DFT results

r2SCAN+rVV10 predicts that Ba<sub>5</sub>Bi<sub>3</sub> in P6<sub>3</sub>/mcm has an enthalpy of formation of -1.16 eV/atom. DFT-r2SCAN gives Li<sub>2</sub>BiIO<sub>5</sub> in P-1 an enthalpy of formation of -1.27 eV/atom.